crystal  system  method  remark  shortest bond length F-Hf (to the surface) [Å]  longest bond length F-Hf (to the surface) [Å]  hydrogen-bond length from H to its acceptor (accepted from O) [Å]  height above the adsorbate-free surface's top heavy atom [Å]
(-111)-oriented monoclinic HfO2 with a hydroxylated surface holding 2.3 terminal OH, 2.3 bridged OH and 2.3 H2O per square nanometre  F atom (bonded to 2 Hf of the surface; accepting an H bond from O) of reacted hexafluorobutadiene (split into F (on Hf) and C4F5 (on O)), θ = 0.76 nm⁻²  r2SCAN+rVV10  other products may be lower  2.10  2.26  1.84  -1.1